Calculated properties

Compound & Space group & System & Functional & Remark & Ideal compressive strength (estimated at the r2SCAN peak strain) [GPa] \\
\hline
AlAs & F-43m, #216 & compressed along the [111] axis, cell otherwise free to relax & HSE06 on r2SCAN geometries & not checked against measurements; a rough estimate, from a coarse k-mesh; in r2SCAN an instability sets in before the peak & 25.8 \\